Computed values

Q: What does GFN1-xTB (tight binding) give for Al3Ga2NP4 in P1, No. 1?
A: The longitudinal speed of sound in a polycrystal is 6.436 km/s, the transverse speed of sound in a polycrystal is 3.618 km/s and the elastic Debye temperature is 444.2 K.

Task: estimate the r²SCAN result for RuSnTiV(1 1 0) in F-43m, No. 216 (film 4.4 angstroms in thickness).
Answer: density of states within about 0.2 eV of the Fermi level 0.600 states/eV per atom, spin polarisation near the Fermi level 55.80 % and largest spin moment on one atom 2.386 μB

Q: What does r²SCAN give for Hf6InN(11-20) in R-3, No. 148 (film 8.4 angstroms in thickness)?
A: The density of states within about 0.2 eV of the Fermi level is 0.843 states/eV per atom.

Q: What does N12-SX give for Cl3InK2 in Immm, No. 71?
A: The volume is 32.2 Å³ per atom.

Task: estimate the HSE06 result for Mg2TaN3 in C2/m.
Answer: calculated smallest direct gap 2.515 eV and hole mass (harmonic mean over directions) 0.488 m_e

Q: What does r²SCAN give for AgAl2Au2Ca(11-20) in P-3m1, No. 164 (film 6.6 angstroms in thickness)?
A: The density of states within about 0.2 eV of the Fermi level is 0.447 states/eV per atom.

Task: estimate the AM05 result for Hg4Mg8SSe4Te7 in P3m1, No. 156 (remark: doubtful: it includes the strain energy of another functional's geometry).
Answer: energy of mixing from HgMg2S2Se and HgMg2Te2Se in the P3m1 structure 1.209 meV/atom

Q: What does HSE06 give for a substitutional B impurity at the C site (site 1 of 2) in CGeSi in Cm, No. 8 (1 of 12 replaced)?
A: The density of states within about 0.4 eV of the Fermi level is 0.069 states/eV per atom.

Task: estimate the r²SCAN result for the (110) surface of NiAu4Cu5 in P4/mmm (8.2 Å film).
Answer: work function 4.91 eV

Q: What does PBEsol+DMFT give for Al10MoNi in R-3, No. 148?
A: The largest lasting moment of a d shell in the paramagnet is 0.146 μB and the largest instantaneous moment of a d shell is 1.738 μB.

Q: What does AM05 give for a substitutional Cd impurity at the Pd site in Ba2PdSr in Immm, No. 71 (dopant: Cd, 20%)?
A: The density of states within about 0.4 eV of the Fermi level is 0.947 states/eV per atom.

Task: estimate the MACE-MPA-0 (machine-learned potential) result for CrGaV6 in Pm-3, No. 200.
Answer: longitudinal speed of sound in a polycrystal 5.297 km/s, transverse speed of sound in a polycrystal 2.794 km/s and elastic Debye temperature 394.2 K